Relaxed structures from a DFT study of Ca on Y's site next to Zr on Y's site in Y2O3 (Ia-3); on the Y site with 6 O at a mean 2.28 Å and the Y site with 6 O at a mean 2.28 Å

They can include metastable forms, forms that only their symmetry keeps from distorting, and reference structures, such as a clean host or a free molecule. Many lattices were held, and may come from another functional. Learned potentials proposed many of the starting structures, and made any amorphous part.

A supercell with the defect (1 Ca, 96 O, 62 Y and 1 Zr atoms, charge -1, net moment 1 μB), relaxed in HSE06:
160
Lattice="0 -10.6089 -10.6089 -10.6089 10.6089 0 10.6089 0 -10.6089" pbc="T T T"
O 6.783 -6.683 -20.177
O 9.506 -9.066 -19.8
O 1.415 -1.096 -19.692
Y 7.608 -5.312 -18.573
Y -2.309 0.005 -18.574
Y 5.303 -2.654 -18.219
Y -0.014 2.647 -18.223
O 9.224 -6.344 -17.394
O 3.922 -4.265 -17.404
O 1.378 1.046 -17.398
O 6.347 -6.8 -17.291
O 1.045 -3.82 -17.293
O -1.037 -1.484 -17.277
O 6.789 -3.931 -16.959
O 3.816 -1.387 -16.954
O -1.49 1.381 -16.927
Y 7.946 -7.621 -15.905
Y 0.003 -5.307 -15.912
Y 5.301 -5.312 -15.914
Y 2.651 -3.005 -15.916
Y -2.646 -2.304 -15.915
Y -0.002 0.001 -15.912
Y 5.302 -0.002 -15.912
Y 2.65 2.302 -15.914
O 3.808 -6.694 -14.868
O -1.482 -3.934 -14.868
O 9.118 -3.924 -14.872
O 1.496 -1.384 -14.867
O -3.864 1.37 -14.853
O 4.261 -3.823 -14.534
O -4.202 -1.502 -14.52
O 6.34 -1.497 -14.538
O 1.047 1.491 -14.526
O -1.047 3.817 -14.531
O 6.679 -6.353 -14.415
O 1.385 -4.263 -14.421
O -1.367 -1.041 -14.409
O 3.923 1.035 -14.421
O 3.839 -9.566 -14.345
Y 5.289 -7.962 -13.597
Y 0.001 -2.655 -13.61
Y -2.303 -5.308 -13.252
Y 3.001 -5.307 -13.257
Y -3.001 0.002 -13.258
Y 2.302 -0.002 -13.261
Y 7.615 0.011 -13.254
Y -2.305 5.309 -13.264
Y -5.403 -2.569 -12.961
Y 0.033 -8.005 -12.921
Y 5.307 -2.651 -12.913
Y 0.002 2.656 -12.913
O 1.389 -6.361 -12.095
O 6.686 -4.259 -12.104
O -3.932 -4.25 -12.116
O 3.919 -1.048 -12.104
O -1.379 1.052 -12.098
O 1.383 4.257 -12.103
O 4.269 -6.784 -11.984
O -1.043 -3.812 -11.99
O 1.042 -1.49 -11.99
O -6.745 -0.895 -12.042
O -4.252 1.509 -11.979
O 6.33 1.483 -11.992
O 4.261 3.825 -11.991
O -1.031 6.818 -11.99
O 1.676 -9.282 -11.838
O -1.476 -6.678 -11.653
O 3.812 -3.922 -11.655
O -3.852 -1.365 -11.655
O 6.79 -1.38 -11.658
O -1.49 3.933 -11.656
O 1.491 1.381 -11.65
Ca 0.018 -10.599 -10.624
Y 2.663 -7.639 -10.634
Y -5.301 -5.283 -10.625
Y 0.004 -5.318 -10.609
Y 5.306 -5.3 -10.605
Y -2.674 -2.997 -10.632
Y -7.972 -2.264 -10.599
Y 2.651 -2.304 -10.61
Y -5.308 0.026 -10.589
Y -0.003 -0.002 -10.612
Y 5.305 0.002 -10.612
Y -2.65 2.315 -10.608
Y 7.976 2.299 -10.614
Y 2.656 3.007 -10.609
Y 0.005 5.315 -10.613
Y -2.646 7.623 -10.595
O 1.492 -3.924 -9.56
O -1.499 -1.379 -9.576
O 3.809 1.386 -9.562
O -3.815 3.929 -9.566
O 1.489 6.683 -9.579
O -6.795 1.391 -9.533
O -1.537 9.196 -9.509
O 1.058 -6.809 -9.236
O -4.259 -3.814 -9.23
O -6.326 -1.484 -9.225
O 4.258 -1.493 -9.245
O -1.043 1.49 -9.232
O 1.043 3.816 -9.231
O -4.259 6.794 -9.23
O -1.384 -4.262 -9.124
O 1.373 -1.044 -9.125
O 6.663 1.038 -9.119
O -3.918 1.065 -9.107
O -6.681 4.268 -9.118
O 3.921 4.265 -9.122
O -1.377 6.327 -9.128
Y 0.001 -2.661 -8.303
Y 5.302 2.645 -8.298
Y -5.309 2.66 -8.295
Y -0.008 7.979 -8.312
Y -7.619 -0.009 -7.954
Y -2.309 -0.003 -7.967
Y 2.994 0.002 -7.965
Y -2.993 5.304 -7.96
Y 2.298 5.311 -7.964
Y 2.312 -5.294 -7.943
Y -0.003 2.656 -7.615
Y -5.3 7.958 -7.615
O -3.927 -1.047 -6.799
O 1.365 1.047 -6.8
O -1.375 4.259 -6.792
O -6.675 6.353 -6.776
O -3.945 9.558 -6.766
O 1.051 -3.794 -6.671
O -1.058 -1.493 -6.694
O -6.346 1.492 -6.673
O 4.241 1.479 -6.652
O -4.242 3.801 -6.688
O 3.792 -1.389 -6.414
O -1.499 1.382 -6.36
O -3.804 6.678 -6.354
O -9.114 3.932 -6.344
O 1.491 3.917 -6.348
Y 0.013 -5.29 -5.31
Y -2.662 -2.307 -5.306
Y -0.028 0.001 -5.318
Y 2.64 2.294 -5.302
Y -2.644 2.996 -5.298
Y -5.294 5.286 -5.309
Y -7.885 7.658 -5.224
Y -5.384 10.524 -5.231
O 1.446 -1.318 -4.252
O -3.816 1.375 -4.266
O -6.791 3.903 -4.259
O 1.082 1.39 -3.911
O -1.01 3.788 -3.929
O -6.297 6.702 -3.919
O -1.4 -1.05 -3.828
O -3.906 4.239 -3.814
O -9.215 6.374 -3.806
Y -0.003 -2.643 -3.008
Y -5.303 2.646 -3.002
Zr 2.34 -0.105 -2.72
Y -7.597 5.305 -2.652
O -1.399 1.099 -1.542
O -9.434 9.146 -1.517
O -6.803 6.726 -1.053
